Formula, Symmetry, System, Method, Remark, Result
cobalt nickel silicide (Co3Ni2Si10), C2/m, uniaxial strain ∥ [010]: +3%, DFT-PBE, -, unit-cell parameter a 12.57 Å; b 3.914 Å; unit-cell edge length c 9.258 Å; mass density 4.853 g/cc; average nearest-neighbor distance 2.311 Å; shortest bond length from Ni to its first coordination sphere 2.331 Å
barium magnesium phosphide (BaMg2P2), P-3m1, "+2.25% biaxial strain parallel to (0001), zero out-of-plane strain", HSE06@PBE, -, computed minimum direct band gap 2.620 eV
Fe-Pt-Ni compound FePtNi2, Pmm2, -, SevenNet-0 (machine-learned potential), without LO-TO splitting, maximum zone-center phonon frequency (no LO-TO splitting) 232 cm-1
Ge5Si, P-62m, -, GFN1-xTB (tight binding), -, lowest zone-centre optic mode frequency (negative when imaginary) 52.65 cm-1